According to r2SCAN, an O atom (bonded to 2 In and 1 Zn; 3.27 Å from the defect) at interstitial H (charge -1; as H on metal; nearest metals In at 1.7 Å, In at 3.0 Å, Ga at 3.2 Å, In at 3.3 Å and Zn at 3.6 Å) in a-InGaZnO4 at a low density of 4.75 g/cm³ (remark: such values missed their lab check; a learned potential made the glass; usually not the lowest form at this charge) has a nuclear quadrupole coupling constant C_Q of ¹⁷O of 5.82 MHz and a quadrupole asymmetry parameter η of 0.58.